* amorphous-phase HfSiO<sub>4</sub>, reaction Si-O + NH3 → Si-NH2 + H-O of one molecule with one Si-O bond, one 1.62 Å bond taken as typical, in a 133° Si–O–Si linkage with 4 O on the attacked Si and 2 Si on the leaving-group O, reactant state with the molecule nearby: r2SCAN+rVV10 (remark: a learned potential made the glass; other bonds change too) net Bader charge of the silicon atom under attack 3.25 e, Bader charge q(O) of the leaving atom -1.63 e, Bader charge q of the N from the incoming molecule -1.25 e, Bader charge on the transferred H atom 0.48 e